DFT results

Compound  Space group  Case  Theory  Remark  Result  measured
Tl2VO3  Pnma  -  r²SCAN+U  -  volumetric mass density 7.40 g/cc; energy relative to competing phases 35 meV atom⁻¹  -
Er2CoB6  P4/mbm  -  DFT (r2SCAN)  4f moments left out  largest local moment 0.56 μ_B; magnetisation μ0M 0.08 T; modulus of the electron spin polarization P(EF) 20 %; energy advantage of parallel spin alignment over the best alternative arrangement 7 meV per magnetic atom  -
RhCdBi  F-43m  -  r²SCAN+rVV10  -  volume 22.1 Å³/atom  -
RbTiF5  Imma  -  r²SCAN, at 0 K, by one route  -  spontaneous polarization 0 μC cm⁻²  -
YScAl6  P4/mmm  -  r²SCAN with the coupling to phonons  -  r2SCAN Sommerfeld coefficient 6.78 mJ/(mol K²)  -
HgNiO3  P63/m  without spin polarization  r²SCAN+U  -  volumetric mass density 8.31 g/cc  -
ErFeC  P42/mmc  -  DFT (r2SCAN)  -  volumetric mass density 8.45 g/cc; energy relative to competing phases 25 meV atom⁻¹; total DOS at the Fermi energy 0.17 per eV per atom  -
YGa2  P6/mmm  spin-orbit: if heavy  DFT (r2SCAN)  -  r2SCAN resistivity of a square wire of width 8 nm at 300 K, including any spin-orbit correction 37.7 μΩ·cm  -
Au2InAlTe4  I-4  (102) surface  DFT (r2SCAN)  -  γ_surf 0.25 J m-2  -
In3O3N  R3m  -  hybrid DFT (HSE06)  -  theoretical minimum direct band gap 1.10 eV; theoretical band gap including spin-orbit coupling 1.08 eV  -
Tm2Au2In  P42/mnm  -  DFT (PBEsol)  -  ΔHf -0.86 eV atom⁻¹  -
PbMnVO5  Pbam  temperature: 300  DFT (r2SCAN)  -  r2SCAN BTE 4ph share of heat-carrying phonon scattering at T = 300 K 10.7 %; Λ50 at 300 K (phonon BTE, r2SCAN) 12.2 nm  -
Rb4Re2O9  P1  gap: G0W0, wavelength: 470, thickness: 500  r²SCAN with independent particles and G0W0's gap, where absorption reaches 1 per μm  -  optical absorption edge taken at α = 1 μm⁻¹ 5.38 eV  -
Y8CuP5S3  P63/mmc  -  r²SCAN, for the best-conducting or the mean polarisation  above a zero of ε1 at 1.56 eV that is too damped to count  energy ħω_pl of the lowest plasma resonance (highest-conductivity or mean polarisation) 17.06 eV  -
Mg2Hf(CN2)N2  P-3m1  -  DD-r²SCANH with spin-orbit coupling  -  excess of the smallest direct bandgap over the fundamental bandgap at the DD-r2SCANH level 0.87 eV  -
ZrMo6S8  P1  -  DFT (r2SCAN)  -  ΔHf -0.97 eV atom⁻¹  -
SrAcGaTiO6  F-43m  gap: own, wavelength: 266, thickness: 500  r²SCAN with independent particles and PBE0's gap, at long wavelengths  -  n(0) (IPA) 2.04; long-wavelength birefringence in the independent-particle approximation 0.000  -
hexagonal germanium(II) selenide  -  -  r²SCAN+rVV10  -  volumetric mass density 5.31 g/cc; energy relative to competing phases -17 meV atom⁻¹; E_coh 3.62 eV atom⁻¹  GeSe (Pnma): density 5.6 g/cm³, cohesive energy 642 kJ/mol (heats of formation)
Ag2InAlO4  P-3m1  -  hybrid DFT (HSE06)  -  theoretical band-gap energy 2.08 eV  -
AgZn7Al4  P-3m1  (01-13) surface  DFT (r2SCAN)  -  γ_surf 0.76 J m-2  -
ZnMoN2  P63mc  temperature: 300, grain: 20  DFT (r2SCAN)  -  lattice thermal conductivity along the c axis at 300 K (BTE, r2SCAN) 12.09 W m-1 K-1  -
inverse spinel nickel gallium oxide  Imma  temperature: 300  Boltzmann equation in r²SCAN+U+rVV10  -  r2SCAN+U BTE mode-averaged phonon linewidth normalized by frequency at 300 K 0.97 %; relative contribution of phonon coherences to the lattice thermal conductivity at 300 K (BTE, r2SCAN+U) 1.11 %  -
MoTeSe  R3m  -  r²SCAN+rVV10  -  bulk modulus B0 45 GPa  -
Na3As (trisodium arsenide)  Fm-3m  temperature: 600, bands: hse06, doping: 21  r²SCAN's bands fitted to HSE06's (without spin-orbit coupling)  -  HSE06 bandgap used in the calculation (negative if the bands overlap) 0.89 eV  -
AgGaP2Se6  P-31c  -  HSE06+D3  -  net spin moment 0.00 μ_B/atom  -
Sr3FeVReO9  P3m1  -  DFT (r2SCAN)  the magnetic order is undecided  net spin moment 0.00 μ_B/atom  -
NbW2B3  Cmcm  -  r²SCAN+D4  -  volume 10.6 Å³/atom  -
Mg30FeVO32  P4/mmm  -  Boltzmann equation in r²SCAN+U  -  r2SCAN+U BTE mode-averaged phonon linewidth normalized by frequency at 300 K 0.81 %  -
Cs7Li4TlTa4O16  P1  (010) surface  DFT (r2SCAN)  -  γ_surf 0.16 J m-2  -
As2O2S  Pc  gap: HSE06, wavelength: 193, period: 100, width: 30, height: 150  r²SCAN+rVV10 with the gap of HSE06, with independent particles  -  n_film(193 nm) 2.05; imaginary part of the film's refractive index at 193 nm 1.22  -
FeTi6SbO16  C2/m  -  PBEsol+U, on the structure from r²SCAN+U, of the electrons alone, at long wavelengths  -  refractive index n 2.702; birefringence Δn 0.253  -
MoCu3Ga3  R-3m  -  DFT (r2SCAN)  -  net spin moment 0.00 μ_B/atom  -